{"formula": "CuZn2GaS4", "sg": "I-42m", "xc": "r2SCAN", "orientationally averaged effective hole mass (harmonic average) [m_e]": 0.544}
{"formula": "PbSi2N4", "sg": "Cc", "xc": "PBEsol", "orientationally averaged effective hole mass (harmonic average) [m_e]": 1.174}
{"formula": "Ba3Ti2SnO9", "sg": "P4/mmm", "case": "under 12 GPa", "xc": "r2SCAN", "remark": "doubtful", "orientationally averaged effective hole mass (harmonic average) [m_e]": 1.360}
{"formula": "SnSiO4", "sg": "Cmmm", "case": "[001], [010] shear strain component = +2.25%", "xc": "r2SCAN", "orientationally averaged effective hole mass (harmonic average) [m_e]": 1.373, "strain energy per atom [meV/atom]": 1.322, "shear component of the stress tensor [GPa]": 1.911}
{"formula": "Cr2Cl5", "sg": "C2/c", "xc": "r2SCAN", "remark": "doubtful", "orientationally averaged effective hole mass (harmonic average) [m_e]": 2.315}
{"formula": "Ca3ZnO4", "sg": "Imm2", "xc": "PBE", "orientationally averaged effective hole mass (harmonic average) [m_e]": 1.004}
{"formula": "CsLiI2", "sg": "P-3m1", "xc": "PBE", "remark": "doubtful", "orientationally averaged effective hole mass (harmonic average) [m_e]": 1.004}
{"formula": "La4MgOS6", "sg": "P63mc", "case": "[0001] axis strained uniaxially by +1%", "xc": "r2SCAN", "orientationally averaged effective hole mass (harmonic average) [m_e]": 0.837}